First-principles data

rev-vdW-DF2 predicts that Hf(NH₂)(HF)F₂ on Hf/N-terminated HfN(100) (remark: some starts fell apart, so it may be short-lived) has a Hf-N bond length within the adsorbate of 2.16 Å and a N-H bond length within the adsorbate of 1.03 Å.